r2SCAN predicts that Nd12ScMg45 (R-3m) (remark: 4f moments left out; the magnetic order is undecided) has a net magnetization of 0.03 μB/atom. rev-vdW-DF2 predicts that Ca4MgSn5F30 (P-1) has a formation enthalpy of -3.12 eV per atom. r2SCAN+U gives rutile MoO2 a site magnetic moment (max.) of 1.24 Bohr magnetons, a saturation magnetic polarisation Js of 0.67 T and a magnitude of the spin polarization at the Fermi level of 100 %. r2SCAN predicts that HfNb2O6(1 0 0) surface (P42/mnm) has an ionization energy of 4.79 eV.